[r²SCAN] cubic diamond (carbon), Sn–vacancy pair: binding energy (positive if they attract) (Sn_C(0) + v_C(+2) → Sn_C–v_C(+2)) = 9.55 eV, binding energy (positive if they attract) (Sn_C(0) + v_C(+1) → Sn_C–v_C(+1)) = 9.67 eV, binding energy (positive if they attract) (Sn_C(0) + v_C(0) → Sn_C–v_C(0)) = 9.62 eV, binding energy (positive if they attract) (Sn_C(0) + v_C(-1) → Sn_C–v_C(-1)) = 9.54 eV, binding energy (positive if they attract) (Sn_C(0) + v_C(-2) → Sn_C–v_C(-2)) = 11.04 eV
[r²SCAN] ScIn(BO3)2 in R-3, (01-12) surface, ending in half a plane of B2O2 over 2 O: filled surface states above valence top = 0.24 eV, empty surface states below conduction bottom = 0.84 eV, tensile surface stress averaged over directions = 1.1 N/m
[r²SCAN+rVV10 with HSE06 band edges] MgBaTe₂ in Pnma, Ba-site La: transition level above valence band (+1/0) = 1.93 eV, transition level below conduction band (+1/0) = 0.02 eV
[DD-RSH-CAM] B-tantalum pentoxide, Ru at an interstitial site (remark: further charges may be stable): transition level above valence band (+4/+3) = 2.28 eV, transition level below conduction band (+4/+3) = 3.43 eV, transition level above valence band (+3/+2) = 2.89 eV, transition level below conduction band (+3/+2) = 2.82 eV, transition level above valence band (+2/+1) = 4.79 eV, transition level below conduction band (+2/+1) = 0.92 eV
[r²SCAN+rVV10] BiSb3Te6 in R3m: formation energy = -0.17 eV per atom
[r²SCAN] Y2RhSi3 in P63/mmc, (10-11) surface, ending in 3 Si over Rh and 4 Y: work function = 3.80 eV
[r²SCAN+rVV10] Sr3SiO in Pnma, neutral Si vacancy, Si-rich: unrelaxed formation energy = 3.30 eV, change of net moment = 0.0 μB
[HSE06] SrHf₄As₆O₂₄ (01-12) in R-3, As termination above O, from the bulk band edges: electron affinity = 2.45 eV
[r²SCAN] Sc2V3Si4 in P41212, (001) surface, ending in half a plane of V over Sc: surface energy = 2.29 J/m²
[r²SCAN] TaMoC in P4/nmm, (100) surface, ending in half a plane of TaMoC over TaMoC: tensile surface stress averaged over directions = 2.2 N/m
[r²SCAN+rVV10] Sr2CuGa in R3m: exfoliation energy = 36.0 meV/Å², exfoliation energy = 149 meV/atom, layer states at Fermi level = 0.34 per eV per atom, layer work function = 2.61 eV, layer thickness between outermost nuclei = 3.86 Å
[r²SCAN] Y2SiSe in I41/amd, (101) surface, ending in YSe over YSi: work function = 3.41 eV